DFT results

| compound | space group | case | method | remark | top optical phonon [cm-1] |
|---|---|---|---|---|---|
| HfGe2 | Cmcm | +2% uniaxial strain along [001], other dimensions held | DFT-r2SCAN | without LO-TO splitting | 223 |
| In5Al2As4P3 | R3m | - | DFT-HSE06 | without LO-TO splitting | 439 |
| ordered Sn0.5Ge0.5O2 | I-4m2, #119 | P = 5 GPa | DFT-PBEsol | without LO-TO splitting | 817 |
| Sc2InN3 | P-3m1 | - | DFT-r2SCAN | without LO-TO splitting | 632 |